First-principles data

| Compound | Symmetry | Method | Spectral reflectance R(λ) at 450 nm [%] | Spectral reflectance R(λ) at 550 nm [%] | Spectral reflectance R(λ) at 633 nm [%] | Spectral reflectance R(λ) at 650 nm [%] |
|---|---|---|---|---|---|---|
| InNZr2 | P6_3/mmc, #194 | DFT-r2SCAN | 54 | 56 | 53 | 53 |
| Au8Bi3La | R3m, #160 | DFT-r2SCAN | 59 | 61 | 61 | 61 |
| Cr4MoSc | F-43m, #216 | DFT-r2SCAN | 64 | 67 | 68 | 68 |
| AlFe6Ga | P4/mmm, #123 | DFT-r2SCAN | 55 | 65 | 70 | 70 |
| MgY6Zn2 | Immm, #71 | DFT-r2SCAN | 52 | 50 | 60 | 61 |
| HgPt4Yb | F-43m, #216 | DFT-r2SCAN | 53 | 56 | 52 | 52 |
| AlFe2 | C2/m, #12 | DFT-r2SCAN | 47 | 50 | 55 | 57 |
| Cu3Al | Immm | DFT-r2SCAN | 51 | 36 | 87 | 89 |
| BaIn2Mg4 | R-3m, #166 | DFT-r2SCAN | 64 | 64 | 62 | 62 |
| Ta4GaC2 | Cmcm | DFT-r2SCAN | 48 | 53 | 55 | 55 |
| YScPt2Ga4 | Amm2 | DFT-r2SCAN | 51 | 53 | 55 | 54 |
| AgAlLi4 | Immm, #71 | DFT-r2SCAN | 65 | 75 | 76 | 76 |
| La2ScTe6Y3 | C2/m, #12 | r2SCAN+rVV10 | 14 | 18 | 34 | 36 |
| Ag4CaY3 | P4/mmm, #123 | DFT-r2SCAN | 38 | 38 | 56 | 60 |
| InMg2 | Pmmn, #59 | DFT-r2SCAN | 83 | 83 | 81 | 80 |
| GeHgSb2 | I-42d, #122 | r2SCAN+rVV10 | 49 | 44 | 40 | 39 |
| AsS4Sc8Se3 | R-3m, #166 | DFT-r2SCAN | 18 | 30 | 51 | 54 |
| Au5PdSc6 | Cmmm, #65 | DFT-r2SCAN | 26 | 29 | 52 | 55 |
| Ga5Mg | P-62m, #189 | DFT-r2SCAN | 93 | 93 | 93 | 93 |
| Co2PdPt | Cmmm, #65 | DFT-r2SCAN | 63 | 66 | 66 | 66 |
| PtS2Se4Ta2 | C2/m, #12 | r2SCAN+rVV10 | 33 | 32 | 33 | 33 |
| MgTaCoRu | F-43m | DFT-r2SCAN | 49 | 51 | 53 | 52 |
| AlMn3Ti2 | P4/mmm, #123 | DFT-r2SCAN | 45 | 45 | 49 | 50 |
| GaSc2Zn16 | R3m, #160 | DFT-r2SCAN | 65 | 61 | 59 | 59 |
| Ba3Pd3Zn | Cmcm, #63 | DFT-r2SCAN | 41 | 45 | 47 | 47 |
| Cu2Pt7Sr3 | R-3m, #166 | DFT-r2SCAN | 54 | 61 | 62 | 63 |
| Al8Ca3Pt3 | C2/m, #12 | DFT-r2SCAN | 51 | 58 | 59 | 59 |
| GaSc6Zn5 | Cmmm, #65 | DFT-r2SCAN | 47 | 50 | 53 | 53 |
| BiC2MgZr4 | P-6m2, #187 | DFT-r2SCAN | 39 | 48 | 53 | 53 |
| As2GaNa2 | C2/m, #12 | DFT-r2SCAN | 36 | 34 | 31 | 30 |
| Ag2YZn9 | R-3m, #166 | DFT-r2SCAN | 67 | 62 | 60 | 60 |
| Ba2Pd | Pnnm, #58 | DFT-r2SCAN | 28 | 47 | 59 | 60 |